crystal, space group, functional, result
CrInPbF6, P-31c, r2SCAN+U, number of electrons in occupied 5p states per In atom 0.4; In 5p-band center vs. VBM (occupied states) -4.88 eV; number of electrons in occupied 3d states per Cr atom 3.9; Cr 3d-band center vs. VBM (occupied states) -3.15 eV; number of electrons in occupied 2p states per F atom 5.6; F 2p-band center vs. VBM (occupied states) -4.70 eV
HoPdSn, Pnma, r2SCAN, number of electrons in occupied 5d states per Ho atom 2.0; occupied Ho 5d band center relative to the Fermi level -2.41 eV; number of electrons in occupied 4d states per Pd atom 9.3; occupied Pd 4d band center relative to the Fermi level -3.41 eV; number of electrons in occupied 5s states per Sn atom 1.3; occupied Sn 5s band center relative to the Fermi level -7.88 eV
MoTa, P4/nmm, r2SCAN, number of electrons in occupied 5d states per Ta atom 3.9; occupied Ta 5d band center relative to the Fermi level -2.04 eV; number of electrons in occupied 4d states per Mo atom 5.3; occupied Mo 4d band center relative to the Fermi level -2.13 eV
NpKO4, P21/c, r2SCAN, number of electrons in occupied 2p states per O atom 4.4; O 2p-band center vs. VBM (occupied states) -2.24 eV